DFT (LDA) gives Zn3MgSSe3 (No. 6) (-1% biaxial strain parallel to (001)) a volume of 21.6 Å³/atom.

DFT-PBEsol gives WNi3O6 (No. 146) a density of 7.652 g/cm³, a mean distance to the nearest neighbour of 1.933 Å, a lattice constant a of 4.968 Å, a lattice constant c of 13.89 Å and a mean distance from the W site to its 6 nearest neighbours of 1.953 Å.